amorphous In-Zn oxide (In:Zn = 2:1), In atom (bonded to 5 O; 2.98 Å from the defect) at an O vacancy (charge +2; the missing O was bonded to 2 In and 1 Zn; nearest metals In at 2.4 Å, Zn at 2.6 Å, In at 2.8 Å, In at 3.0 Å and In at 3.1 Å) by LAK on r2SCAN geometries (remark: such values missed their lab check, which had only other elements; a learned potential made the glass) → C_Q (e²qQ/h) of ¹¹⁵In 148 MHz